First-principles data

DFT-r2SCAN predicts that the CsRb4F5(100) surface (No. 12) (17.4 Å thick film) has a surface energy of 0.5 J/m2. DFT-PBEsol predicts that RhZnBi4 (No. 123) has a bulk modulus of 72 GPa.